Within HSE06, an O vacancy in the near-interface region of a SiO2/Si3N4 heterostructure (2-coordinated site (all Si) in amorphous SiO2, 4.1 Å away from interface 2) (remark: one site in one model; not converged with the cell's size; this method missed its lab check) is found to have a +2/+1 CTL referenced to the VBM of amorphous Si3N4 of 1.44 eV, a (+2/+1) charge transition level below the CBM of amorphous Si3N4 of 3.01 eV, a +2/+1 CTL referenced to the VBM of amorphous SiO2 of 3.79 eV, a (+2/+1) charge transition level below the CBM of amorphous SiO2 of 3.68 eV, a +1/-1 CTL referenced to the VBM of amorphous Si3N4 of 1.93 eV and a (+1/-1) charge transition level below the CBM of amorphous Si3N4 of 2.52 eV.